rutile GeO<sub>2</sub>, Ta incorporated on the Ge sublattice, global-minimum configuration found for each charge state; HSE (remark: the supercell may bias an open shell's anisotropy; a charge isn't stable at this strain; not checked against measurements); change in formation energy at +2% biaxial strain in the (001) plane (charge 0) -118 meV